Simulation summary

RPBE predicts that Ta self-diffusion along the Σ3 (112)[1-10] symmetric tilt grain boundary in bcc Ta (remark: the same calculation in r2SCAN missed its lab check) has a vacancy migration barrier along [1-10] (Ta vacancy) of 0.69 eV, a vacancy migration barrier along [11-1] (Ta vacancy) of 0.37 eV, a diffusion barrier of the Ta self-interstitial along [1-10] of 1.17 eV and a diffusion barrier of the Ta self-interstitial along [11-1] of 0.00 eV.